DFT results

compound; space group; system; functional; remark; smallest-magnitude principal value of the ⁹¹Zr hyperfine tensor [MHz]; ⁹¹Zr hyperfine interaction tensor eigenvalue of second-largest magnitude [MHz]; largest-magnitude principal value of the ⁹¹Zr hyperfine tensor [MHz]
ordered Hf0.5Zr0.5O2; Pc; lanthanum–lanthanum defect pair (LaZr–LaZr), polar orthorhombic phase, Hf and Zr in alternate (001) planes, charge -1, spin 1/2, about C1 symmetry, nucleus: Zr with 7 O at 2.02 to 2.28 Å, 2.12 Å from the atom with the most spin; HSE06; "this charge is never the stable one; the isotropic part is numerically unsure by about 3 MHz; the isotropic part lacks core polarization"; 14.3; 15.8; 16.9